FeCSi [C2/m, monoclinic], without spin polarization by TM (remark: doubtful: it includes the strain energy of another functional's geometry) -> energy relative to the ferromagnetically initialized state 44.57 meV per Fe atom
HgZnSeTe [P3m1] by Stillinger-Weber (force field) -> V/N 28 Å^3/atom
HfLiRbF6 [P312, trigonal] by r2SCANh -> theoretical Eg 9.3 eV
Rb4ZnCdSiSn [Cm, monoclinic] by mBJ -> me* 0.78 m₀
Cu4Lu3YC4 [Cmmm, orthorhombic] by DFT-PBEsol -> incompressibility 132 GPa
Pd9FeMn2 [P-3m1, trigonal], constrained to the Mn2FeNi9 lattice by r2SCAN+rVV10 -> electronic DOS in a window of about ±0.4 eV centered on the Fermi energy 0.581 states/eV per atom, degree of spin polarisation around EF 4.87 %, highest spin magnetic moment among all atomic sites 3.730 μB
Mg4SSe2Te [C222, orthorhombic] by DFT (r2SCAN) -> enthalpy of formation -1.4 eV atom⁻¹
MoO2 [Pbcn, orthorhombic] by DFT (LDA) (remark: doubtful: it includes the strain energy of another functional's geometry) -> energy difference ΔE with respect to the Pa-3 phase -316.9 meV/atom
C15 Co2Zr by hybrid DFT (HSE06) -> theoretical Eg 0.0 eV
SeO2 [P42/mbc, tetragonal], uniaxial strain ∥ [100]: -3.6% by r2SCAN+rVV10 -> lowest photon energy hν with α ≥ 10 μm⁻¹ 4.362 eV, reflectance (589 nm) 13.52 %, n(589 nm) 2.163, k at 589 nm 0.000, n(193 nm) 1.982, k at 193 nm 1.256; vs experimental value: unstrained SeO2 (P42/mbc): refractive index 1.76 (at 589 nm)
Hg2MgS3 [Cc, monoclinic] by DFT (LDA) -> V/N 24 Å^3/atom
Ni4Pd2FeMn [P4/mmm, tetragonal], -0.5% isotropic strain within the (001) plane by DFT-PBEsol -> relative change in the (001) interplanar spacing 0.601 %
PdNi4FeSb [P4/mmm, tetragonal] by DFT-PBEsol -> electronic DOS in a window of about ±0.4 eV centered on the Fermi energy 0.657 states/eV per atom, highest spin magnetic moment among all atomic sites 3.025 μB
GaRh2Ti [Fm-3m, cubic] by rSCAN -> V/N 14 Å^3/atom
Zn2Cr4CP [P-3m1, trigonal] by MVS (remark: doubtful) -> highest spin magnetic moment among all atomic sites 2.551 μB
TlK2CsCl4 [P2/m, monoclinic] by PET-OMat-S (machine-learned potential) -> enthalpy of formation -1.9 eV atom⁻¹
CuCo3Nb2 [R-3m, rhombohedral], +1% isotropic strain within the (10-10) plane by DFT (r2SCAN) -> theoretical Eg 0.0 eV
W3TaSe6Te2 [P-6m2, hexagonal] by HSE06+D3(BJ) (remark: doubtful: the average over energy may be far from the value at the Fermi level itself, and can even change the other way) -> electronic DOS in a window of about ±0.4 eV centered on the Fermi energy 0.226 states/eV per atom
Zr6GaP2 [P-62m] by DFT-PBEsol -> enthalpy of formation -0.9 eV atom⁻¹
AuK2Cs3As2 [R-3m, rhombohedral] by DFT (r2SCAN) -> enthalpy of formation -0.6 eV atom⁻¹
Co4CrHf5 [P4/mmm, tetragonal] by PBEsol+DMFT -> theoretical Eg 0.0 eV
C4H5N3O5 [P-1, triclinic] by r2SCAN+D3(BJ) (remark: doubtful) -> me* 4.84 m₀
WC [P4/nmm, tetragonal], +2.25% isotropic strain within the (100) plane by DFT (r2SCAN) -> electronic DOS in a window of about ±0.2 eV centered on the Fermi energy 0.455 states/eV per atom, average band velocity magnitude at EF 7.521 10⁵ m/s, elastic strain energy 19.53 meV/atom, mean in-plane stress σ∥ (positive = tensile) 13.26 GPa
MnPt2Ga [Fm-3m] by rSCAN -> electronic DOS in a window of about ±0.2 eV centered on the Fermi energy 0.439 states/eV per atom, average band velocity magnitude at EF 7.651 10⁵ m/s, degree of spin polarisation around EF -16.44 %, highest spin magnetic moment among all atomic sites 3.914 μB